## β-Si3N4(0001) surface terminated with 6.0 NH2 and 6.0 NH per nm², band of the rock of CH3 bonded to N (mixed with the antisymmetric N-C stretch of CH3 bonded to N; the 2nd highest in wavenumber of 4 such; 3 modes per cell) at the reacting site after the step N-H* + HfCp(NMe2)3 → N-Hf(C5H5)(NMe2)2* + HNMe2, supercell cross-section 1.5 nm²
rev-vdW-DF2 results
remark: not checked against measurements; the product may have lower forms
infrared band strength per cell for out-of-plane polarisation: 4.0 km/mol